Computed values

Pb2Ge3C (Cm), at 8 GPa by PBEsol → density of states within about 0.2 eV of the Fermi level 0.118 states/eV per atom
aluminium tetraoxycarbide (Cmc21), +1.5% uniaxial strain along [001] by r2SCAN → calculated band gap 4.28 eV
CI2Se4 (Pna21), at 2 GPa by HSE06+D3 → volume 27.2 Å³ per atom
HgZn4S3Se2 (Imm2), +2.4% biaxial strain in the (100) plane by HSE06 → calculated band gap 1.76 eV
Zr2Co2Li (Immm), -3% uniaxial strain along [010] by PET-OMat-S (machine-learned potential) → volume 15.6 Å³ per atom
C46H44N6S2 (P-1) by DD-RSH-CAM → calculated band gap 1.85 eV
Cd2HgZnS4 (Pm), -3% biaxial strain in the (001) plane by PBEsol → hole mass (harmonic mean over directions) 0.262 m_e, energy relative to the unstrained cell 12.23 meV/atom, mean in-plane stress, positive in tension -2.652 GPa
BaCo6As2 (P4/mmm), +2.4% biaxial strain in the (001) plane by r2SCAN → density of states within about 0.2 eV of the Fermi level 0.826 states/eV per atom, spin polarisation near the Fermi level -51.08 %, largest spin moment on one atom 2.080 μB
SrZn2O3 (Immm) by HSE06+BSE → refractive index at 589 nm with excitons 2.112
Sn4SSe2Te (R3m) by PET-MAD-S 1.6 (machine-learned potential) → energy of formation -0.38 eV per atom
Ti6CrSb2 (Amm2), at 12 GPa by PBEsol → volume 15.8 Å³ per atom
Hf3V2C3N2 (I4/mmm), on the lattice of Hf3Nb2C3N2 by SevenNet-0 (machine-learned potential) → elastic constant C11 331.1 GPa, elastic constant C12 144.1 GPa, elastic constant C13 152.9 GPa, elastic constant C33 67.93 GPa, elastic constant C44 84.39 GPa